r2SCAN gives Y_In⁰ in Y3RhPd2In2Sn [#8] (27-atom cell, chemical potentials of the pure elements) a formation energy of 0.54 eV. PET-OMat-S (machine-learned potential) predicts that Vac_Cs⁰ (10-fold site) in Cs3CdBr5 [#140] (36-atom cell, chemical potentials of the pure elements) has a formation energy of 3.72 eV. r²SCAN+SOC predicts that Vac_Rh⁰ (11-fold site) in TaRh2 [#194] (Rh-rich environment, 36 atoms per supercell) (remark: doubtful: it includes the strain energy of another functional's geometry) has a formation energy of 1.31 eV. vdW-DF2 gives Ni_Cu⁰ in Rh3Ni3Cu2Al8 [#123] (32-atom cell, chemical potentials of the pure elements) (remark: doubtful: it includes the strain energy of another functional's geometry) a formation energy of -1.09 eV. PET-OMAD-S (machine-learned potential) predicts that a neutral La vacancy (site 2 of 2) in La6NSe3S2 [C2/m] (36-atom cell, from the pure elements) has a formation energy of 1.77 eV. BEEF-vdW gives Vac_Ir⁰ (site 2 of 2) in Nb5Ir4Zn [#123] (40-atom cell, chemical potentials of the pure elements) (remark: doubtful: it includes the strain energy of another functional's geometry) a formation energy of 2.99 eV. r2SCAN gives a neutral Ir vacancy in MgSc4Ir2Cu [R-3m] (32-atom cell, from the pure elements) a formation energy of 3.46 eV. rVV10 predicts that a neutral Ge-on-Pb antisite in PbGe2Br6 [R-3m] (36-atom cell, from the pure elements) has a formation energy of 0.78 eV.